PbZn3S2Se2 (space group Pmm2) was studied in DFT-r2SCAN, where its cell volume per atom equals 24.4 Å^3/atom.